CaGaTaO$_5$ (C2/c, no. 15) | r²SCAN + SOC | SOC-corrected r2SCAN band gap: 4.18 eV
AuBi$_2$Te (R-3m, no. 166) | r²SCAN+rVV10 | interband part of Im ε(ω) at a photon energy of 0.5 eV: 92 | interband part of Im ε(ω) at a photon energy of 0.75 eV: 41 | interband part of Im ε(ω) at a photon energy of 1 eV: 39 | interband part of Im ε(ω) at a photon energy of 1.25 eV: 24 | interband part of Im ε(ω) at a photon energy of 1.5 eV: 28 | interband part of Im ε(ω) at a photon energy of 2 eV: 13
AuSn4Se2S (P2/m) | r²SCAN+rVV10 | centre of gravity of the occupied Se 4p states with respect to the Fermi energy: -3.72 eV | number of 3p electrons per sulfur atom in filled states: 4.6 | centre of gravity of the occupied S 3p states with respect to the Fermi energy: -4.11 eV
Sr$_2$Pd$_3$PtBi$_4$ (P-4m2, no. 115) | r²SCAN+rVV10 | plasma energy: 3.90 eV | RMS Fermi velocity: 5.55 ×10⁵ m/s | ρ$_{0λ}$ product: 20.2 ×10⁻¹⁶ Ω m² | plasma frequency along the direction where it is lowest: 1.84 eV | max. plasma freq.: 4.60 eV | ρλ product along the best axis: 15.0 ×10⁻¹⁶ Ω m²
La3Ni2Zn (P21/c) | DFT (r2SCAN) | number of 3d electrons per zinc atom in filled states: 9.9 | centre of gravity of the occupied Zn 3d states with respect to the Fermi energy: -7.23 eV
Na$_3$Ca$_2$TaO$_6$ (C2/m, no. 12) | hybrid DFT (HSE06) | computed smallest direct gap: 6.04 eV | computed band gap in the presence of spin-orbit coupling: 5.94 eV | computed minimum direct band gap with spin-orbit coupling: 6.03 eV
CaLaMgTaO$_6$ (Pc, no. 7) | DFT (r2SCAN) | hole effective mass at 27° from [101]: 5.2 m₀ | hole effective mass at 9° from [10−1]: 8.4 m₀ | hole effective mass along the b axis: 10 m₀
KMgInAs$_2$ (C2/m, no. 12) | r²SCAN + SOC | hole-band spin splitting: 0.00 meV | valence-band spin-splitting constant: 0.00 eV Å | magnitude of the conduction-band spin splitting: 0.00 meV | conduction-band spin-splitting coefficient α: 0.00 eV Å
Rb$_2$AuHCl$_6$ (I4/mmm, no. 139) | r²SCAN+rVV10 | number of 3p electrons per chlorine atom in filled states: 5.5 | centre of gravity of the occupied Cl 3p states with respect to the top of the valence band: -1.74 eV
CaAg$_2$PdF$_6$ (C2/m, no. 12) | hybrid DFT (HSE06) | computed VBM–CBM gap: 3.37 eV
NbPd$_{12}$Sn$_3$ (P4/mmm, no. 123) | DFT (r2SCAN) | plasma energy: 2.18 eV | RMS Fermi velocity: 4.10 ×10⁵ m/s | ρ$_{0λ}$ product: 44.6 ×10⁻¹⁶ Ω m² | plasma frequency along the direction where it is lowest: 1.19 eV | max. plasma freq.: 2.54 eV | ρλ product along the best axis: 33.0 ×10⁻¹⁶ Ω m²
AgTeO4 (P2/m) | r²SCAN+rVV10 | formation energy per atom: -0.70 eV/atom
GaZr$_3$N$_2$ (P6$_3$/mmc, no. 194) | DFT (r2SCAN) | DOS at E$_F$: 0.46 per eV per atom
Ag8BiTe6 (R-3) | r²SCAN+rVV10 | average Ag Bader charge: 0.12 e | average Bi Bader charge: 0.81 e | average Te Bader charge: -0.30 e
Na$_2$Mg$_3$H$_8$ (C2/m, no. 12) | DFT (r2SCAN) | number of 1s electrons per hydrogen atom in filled states: 1.7 | centre of gravity of the occupied H 1s states with respect to the top of the valence band: -1.57 eV
Zr4Te5Se (C2/m) | r²SCAN+rVV10 | number of 4p electrons per selenium atom in filled states: 4.3 | centre of gravity of the occupied Se 4p states with respect to the Fermi energy: -6.07 eV
Li2ZnHfO4 (I-4m2) | DFT (r2SCAN) | m$_h$* (ab plane): 0.64 m₀
atacamite (copper oxychloride) | r²SCAN+U | depth of the opposite-spin VBM below the overall VBM: 0.07 eV | energy of the other spin channel's band edge above the conduction band minimum: 0.09 eV
ScHf3Pd4 (Pm) | DFT (r2SCAN) | mean Sc Bader volume: 11.0 Å3 | mean Hf Bader volume: 14.7 Å3 | mean Pd Bader volume: 23.3 Å3
Sc$_2$AuSe (Cmcm, no. 63) | DFT (r2SCAN) | bare Drude plasma energy: 3.20 eV | smallest eigenvalue of the unscreened plasma frequency tensor: 1.39 eV | first (lowest) plasmon energy: 14.98 eV | plasmonic quality factor −ε$_1$/ε$_2$ at 633 nm: 0.09 | solar absorptance of an opaque sample: 50 % | visible light transmittance of a 10 nm film: 45 %
Ba$_3$Sc$_2$Bi$_4$ (C2/m, no. 12) | r²SCAN+rVV10 | C$_{44}$: 15.0 GPa | C$_{55}$: 15.5 GPa | C$_{66}$: 18.6 GPa | C$_{15}$: 3.8 GPa | C$_{25}$: 0.4 GPa | C$_{35}$: 4.7 GPa
SrCdZnO$_3$ (P2$_1$/m, no. 11) | DFT (r2SCAN) | distance between the nearest zinc and oxygen atoms: 1.97 angstrom | distance between the nearest cadmium and oxygen atoms: 2.30 angstrom | distance between the nearest strontium and oxygen atoms: 2.54 angstrom
CaZnBi$_2$ (I4/mmm, no. 139) | r²SCAN+rVV10 | CIELAB lightness L*: 74 | CIELAB a*: 1 | b* value: -14 | chroma in the CIE L*a*b* colour space: 14
Sr$_2$NbMoO$_6$ (C2/m, no. 12) | r²SCAN+U | Pugh ratio (K/G): 2.48 | longitudinal elastic wave velocity (v$_l$): 6.69 km/s | transverse wave speed c$_T$: 3.42 km/s | mean sound speed: 3.84 km/s | Debye temperature θ$_D$: 484 K | theoretical minimum κ$_L$: 1.4 W/(m K)